First-principles data

Calculations on CoPt [P6₃/mmc] (spins alternating (0001) planes) with DFT (PBEsol) yield a theoretical bandgap energy of 0.00 eV. In the lab, CoPt (phase not stated) shows a band gap of 0 eV (metallic, no gap).

With DFT (PBE), we obtain for Zn2SeTe [P3m1] (+1.5% shear strain between [1-100] and [0001]) a theoretical bandgap energy of 0.55 eV. Experimentally, unstrained ZnSe0.5Te0.5 (alloy, F-43m) has a band gap of 2.3 eV.

With DFT (PBEsol), we obtain for Y2BiP3 [P-6m2] a theoretical bandgap energy of 0.00 eV.

Calculations on AlYO₃ [P3m1] (-1% biaxial strain in the (0001) plane) with HSE06@PBE yield a theoretical bandgap energy of 4.70 eV.